crystal & symmetry & case & theory & result \\
\hline
InAlSb$_2$ & P$\bar{4}$m2 & +4.5% shear strain between [001] and [110] & PBE & directional harmonic mean hole mass ⟨1/m$_h$*⟩⁻¹ 0.115 m_0; strain energy 6.418 meV atom⁻¹; shear stress 1.369 GPa \\
In$_3$Al$_2$GaP$_3$As$_3$ & Cm & -2% uniaxial strain along [001] & GLLB-SC & directional harmonic mean hole mass ⟨1/m$_h$*⟩⁻¹ 0.280 m_0 \\
NaPAsI & P4mm & - & PBEsol & directional harmonic mean hole mass ⟨1/m$_h$*⟩⁻¹ 0.893 m_0; polycrystalline shear modulus in the Voigt-Reuss-Hill approximation 5.37 GPa; VRH Young's modulus 14.50 GPa; Voigt-Reuss-Hill Poisson ratio ν$_{VRH}$ 0.351 \\
MgSn$_5$O$_6$ & P4mm & +1.6% biaxial strain in the (001) plane & PBE+D3(BJ) & directional harmonic mean hole mass ⟨1/m$_h$*⟩⁻¹ 1.502 m_0; strain energy 4.261 meV atom⁻¹; half-trace of the in-plane stress tensor (compression negative) 2.529 GPa \\